Computed values

[DFT (PBEsol)] Fe2Pd6Ag in C2/m, (001) surface, 7.6 Å film: net magnetic moment μ = 0.98 μB per atom
[DFT (PBEsol)] (1 1 0)-oriented Ti2CoCu surface in P4mm, No. 99, 8.6 Å thin film: net magnetic moment μ = 0.00 μB per atom
[hybrid DFT (HSE06)] (1 0 0)-oriented SrMnSb2 surface in P4/nmm, No. 129, 6.5 Å thin film (remark: not the ground state): net magnetic moment μ = 0.84 μB per atom
[DFT (PBEsol)] Co2PtNi2Al5, (101) film, thickness ≈ 8 Å, indices referred to the ordered cell, Cu substituted for the outermost Al: net magnetic moment μ = 0.09 μB per atom
[HISS] (11-20)-oriented RuRh3Co2 surface in P3m1, No. 156, 6.6 Å thin film: net magnetic moment μ = 1.71 μB per atom
[r²SCAN+rVV10] MnNi2S6 in C2/m, No. 12: net magnetic moment μ = 0.33 μB per atom
[HSE12s] CePd2Al3In5 in Cm, No. 8: net magnetic moment μ = 0.09 μB per atom
[vdW-DF-C09] CrSb3Se8 in R-3m, No. 166: net magnetic moment μ = 0.16 μB per atom